First-principles data

Formula & Case & Method & Remark & log10 θeq of the intact molecule at 250 °C, neglecting reactions \\
\hline
bare Pt(111) & tricarbonyl(trimethylenemethane)ruthenium adsorbed on a full inhibitor layer of pyridine (bound by pyridine → C5H4N* + ½ H2; 4.2 per nm²), 1.67 nm² cell, gas at 10 Pa & transition-state theory on optB88-vdW//r2SCAN+rVV10 & not checked against measurements; with estimated vibrations & -8.4 \\